Compound	Space group	System	Functional	Remark	Result
Si2 V1	P6222	diffusion of interstitial carbon, in the slowest direction, along [001]	PBEsol + harmonic transition-state theory on rescaled r²SCAN geometries and vibrations	not checked against measurements; reaching this path from the most stable site may cost more	log10 of the diffusivity in m²/s (100 °C) -23.6; log10 of the diffusivity in m²/s (400 °C) -15.6; log10 of the diffusivity in m²/s (800 °C) -11.9; activation energy of diffusion (Arrhenius slope at 400 °C) 1.34 eV; log10 of the diffusion prefactor D0 in m²/s (400 °C) -5.6
Al1 Ni3	Pm-3m	diffusion of interstitial iodine, at rest I takes a site of Al and pushes that atom out	RPBE + harmonic transition-state theory on rescaled r²SCAN geometries and vibrations	not checked against measurements; run without spin, though r2SCAN would give the crystal moments; the lowest interstitial has a host atom off its site, which may take a high barrier to reach; in the undisturbed crystal it would dissolve less, bind to vacancies much more strongly and perhaps move faster; the small cell strains the interstitial, raising its energy; the small cell strains the saddle, raising its energy; one saddle of the network is mostly a move of host atoms, with an assumed prefactor; most of the impurity would be trapped at vacancies, so a measured diffusivity would be lower; reaching this path from the most stable site may cost more	log10 of the diffusivity in m²/s (100 °C) -23.8; log10 of the diffusivity in m²/s (400 °C) -16.8; log10 of the diffusivity in m²/s (800 °C) -13.7; activation energy of diffusion (Arrhenius slope at 400 °C) 1.13 eV; log10 of the diffusion prefactor D0 in m²/s (400 °C) -8.3
V2AlC	P63/mmc	O migration by the interstitial mechanism, in the slowest direction, along [001]	r²SCAN+rVV10 + harmonic transition-state theory on rescaled r²SCAN geometries and vibrations	not checked against measurements; one saddle of the network is mostly a move of host atoms, with an assumed prefactor	log10 of the diffusivity in m²/s (100 °C) -81.7; log10 of the diffusivity in m²/s (400 °C) -47.6; log10 of the diffusivity in m²/s (800 °C) -31.8; activation energy of diffusion (Arrhenius slope at 400 °C) 5.66 eV; log10 of the diffusion prefactor D0 in m²/s (400 °C) -5.2
one helium atom introduced into the amorphous W2N structure	-	mean over cells, no tunneling	PBEsol + harmonic transition-state theory on rescaled r²SCAN geometries and vibrations	not checked against measurements; leaves out a cell with no converged saddle; for H in metallic glasses such barriers are mostly above the measured ones; a learned potential made the glass; may be off by several orders of magnitude	log10 of the diffusivity in m²/s (25 °C) -59.9; log10 of the diffusivity in m²/s (100 °C) -49.2; log10 of the diffusivity in m²/s (400 °C) -30.2
Al1 Rh1	Pm-3m	diffusion of interstitial argon	r²SCAN + harmonic transition-state theory	not checked against measurements; the small cell strains the interstitial, raising its energy; the small cell strains the saddle, raising its energy; a lower path may have been missed; most of the impurity would be trapped at vacancies, so a measured diffusivity would be lower	log10 of the diffusivity in m²/s (100 °C) -10.3; log10 of the diffusivity in m²/s (400 °C) -8.9; log10 of the diffusivity in m²/s (800 °C) -8.2; activation energy of diffusion (Arrhenius slope at 400 °C) 0.24 eV; log10 of the diffusion prefactor D0 in m²/s (400 °C) -7.0
Zr	P63/mmc	diffusion of interstitial fluorine, in the fastest direction, nearly isotropic	r²SCAN+rVV10 + harmonic transition-state theory on rescaled r²SCAN geometries and vibrations	not checked against measurements	log10 of the diffusivity in m²/s (100 °C) -25.0; log10 of the diffusivity in m²/s (400 °C) -16.7; log10 of the diffusivity in m²/s (800 °C) -12.8; activation energy of diffusion (Arrhenius slope at 400 °C) 1.38 eV; log10 of the diffusion prefactor D0 in m²/s (400 °C) -6.3
C1 Mo2	Pbcn	diffusion of interstitial fluorine, in the slowest direction, along [100]	PBEsol + harmonic transition-state theory on rescaled r²SCAN geometries and vibrations	not checked against measurements	log10 of the diffusivity in m²/s (100 °C) -32.8; log10 of the diffusivity in m²/s (400 °C) -21.3; log10 of the diffusivity in m²/s (800 °C) -16.0; activation energy of diffusion (Arrhenius slope at 400 °C) 1.90 eV; log10 of the diffusion prefactor D0 in m²/s (400 °C) -7.0
Ru	P63/mmc	diffusion of interstitial argon, in the slowest direction, along [001]	r²SCAN + harmonic transition-state theory	not checked against measurements; the small cell strains the interstitial, raising its energy; the small cell strains the saddle, raising its energy; most of the impurity would be trapped at vacancies, so a measured diffusivity would be lower	log10 of the diffusivity in m²/s (100 °C) -20.0; log10 of the diffusivity in m²/s (400 °C) -13.9; log10 of the diffusivity in m²/s (800 °C) -11.1; activation energy of diffusion (Arrhenius slope at 400 °C) 1.01 eV; log10 of the diffusion prefactor D0 in m²/s (400 °C) -6.4
Mo1 N1	Pnma	diffusion of interstitial boron, at rest B takes a site of N and pushes that atom out, in the fastest direction, along [001]	RPBE + harmonic transition-state theory on rescaled r²SCAN geometries and vibrations	not checked against measurements; most of the impurity would be trapped at vacancies, so a measured diffusivity would be lower	log10 of the diffusivity in m²/s (100 °C) -23.9; log10 of the diffusivity in m²/s (400 °C) -16.0; log10 of the diffusivity in m²/s (800 °C) -12.3; activation energy of diffusion (Arrhenius slope at 400 °C) 1.31 eV; log10 of the diffusion prefactor D0 in m²/s (400 °C) -6.2
Ta	P42/mnm	diffusion of interstitial carbon, in the slowest direction, nearly isotropic	RPBE + harmonic transition-state theory on rescaled r²SCAN geometries and vibrations	the same calculation in r2SCAN missed its lab check on diffusivities	log10 of the diffusivity in m²/s (100 °C) -18.8; log10 of the diffusivity in m²/s (400 °C) -13.0; log10 of the diffusivity in m²/s (800 °C) -10.5; activation energy of diffusion (Arrhenius slope at 400 °C) 0.92 eV; log10 of the diffusion prefactor D0 in m²/s (400 °C) -6.1
Ti	P63/mmc	diffusion of interstitial chlorine, in the fastest direction, within the (001) plane	PBEsol + harmonic transition-state theory on rescaled r²SCAN geometries and vibrations	not checked against measurements	log10 of the diffusivity in m²/s (100 °C) -20.8; log10 of the diffusivity in m²/s (400 °C) -14.4; log10 of the diffusivity in m²/s (800 °C) -11.4; activation energy of diffusion (Arrhenius slope at 400 °C) 1.07 eV; log10 of the diffusion prefactor D0 in m²/s (400 °C) -6.4
O2 Ru1	P42/mnm	diffusion of interstitial helium, in the slowest direction, within the (001) plane	PBEsol + harmonic transition-state theory on rescaled r²SCAN geometries and vibrations	not checked against measurements; run without spin, though r2SCAN would give the crystal moments; rough, as the barrier is comparable to kT	log10 of the diffusivity in m²/s (100 °C) -27.2; log10 of the diffusivity in m²/s (400 °C) -18.0; log10 of the diffusivity in m²/s (800 °C) -13.8; activation energy of diffusion (Arrhenius slope at 400 °C) 1.52 eV; log10 of the diffusion prefactor D0 in m²/s (400 °C) -6.7
N1 Ti2	P42/mnm	diffusion of interstitial argon, in the slowest direction, within the (001) plane	RPBE + harmonic transition-state theory on rescaled r²SCAN geometries and vibrations	not checked against measurements; one saddle of the network is mostly a move of host atoms, with an assumed prefactor; in at least one functional the barrier is too small to resolve; rough, as the barrier is comparable to kT	log10 of the diffusivity in m²/s (100 °C) -37.5; log10 of the diffusivity in m²/s (400 °C) -23.8; log10 of the diffusivity in m²/s (800 °C) -17.4; activation energy of diffusion (Arrhenius slope at 400 °C) 2.27 eV; log10 of the diffusion prefactor D0 in m²/s (400 °C) -6.8
Ni1 Si1	Pnma	diffusion of interstitial bromine, at rest Br takes a site of Si and pushes that atom out, in the fastest direction, along [010]	PBEsol + harmonic transition-state theory on rescaled r²SCAN geometries and vibrations	not checked against measurements; the small cell strains the interstitial, raising its energy; the small cell strains the saddle, raising its energy; one saddle of the network is mostly a move of host atoms, with an assumed prefactor; most of the impurity would be trapped at vacancies, so a measured diffusivity would be lower; reaching this path from the most stable site may cost more	log10 of the diffusivity in m²/s (100 °C) -34.7; log10 of the diffusivity in m²/s (400 °C) -22.3; log10 of the diffusivity in m²/s (800 °C) -16.5; activation energy of diffusion (Arrhenius slope at 400 °C) 2.07 eV; log10 of the diffusion prefactor D0 in m²/s (400 °C) -6.8
Al3 Ru2	I4/mmm	diffusion of interstitial helium, in the slowest direction, along [001]	PBEsol + harmonic transition-state theory on rescaled r²SCAN geometries and vibrations	not checked against measurements; most of the impurity would be trapped at vacancies, so a measured diffusivity would be lower; reaching this path from the most stable site may cost more	log10 of the diffusivity in m²/s (100 °C) -20.5; log10 of the diffusivity in m²/s (400 °C) -13.9; log10 of the diffusivity in m²/s (800 °C) -10.9; activation energy of diffusion (Arrhenius slope at 400 °C) 1.09 eV; log10 of the diffusion prefactor D0 in m²/s (400 °C) -5.7
Al	Fm-3m	diffusion of interstitial bromine	PBEsol + harmonic transition-state theory on rescaled r²SCAN geometries and vibrations	not checked against measurements; the small cell strains the interstitial, raising its energy; the small cell strains the saddle, raising its energy; the barrier differs much at the rougher settings that chose the path; most of the impurity would be trapped at vacancies, so a measured diffusivity would be lower	log10 of the diffusivity in m²/s (100 °C) -10.5; log10 of the diffusivity in m²/s (400 °C) -8.6; log10 of the diffusivity in m²/s (800 °C) -7.7; activation energy of diffusion (Arrhenius slope at 400 °C) 0.31 eV; log10 of the diffusion prefactor D0 in m²/s (400 °C) -6.2